Formula	Space group	Functional	Magnetic moment per atom [Bohr magnetons per atom]
cesium scandium chromium chloride (CsScCrCl₆)	C2, No. 5	r2SCAN+U+rVV10	0.44
Ti₂V₂Co intermetallic	I4/mmm, No. 139	DFT (r2SCAN)	0.00
CuNpO2(TeO3)2	P-1	r2SCAN+U+rVV10	0.00
potassium silver copper fluoride (K₂AgCuF₆)	Fm3̄m, No. 225	r2SCAN+U	0.00
V₂O₅H₃	Cm, No. 8	r2SCAN+U+rVV10	0.00
thallium manganese vanadium chloride (TlMnVCl₆)	C2, No. 5	r2SCAN+U+rVV10	0.78
Ti₅La₄Si₄O₂₂	C2/m, No. 12	r2SCAN+U	0.06
tantalum nickel germanide (Ta₂Ni₉Ge)	P4/mmm, No. 123	DFT (r2SCAN)	0.05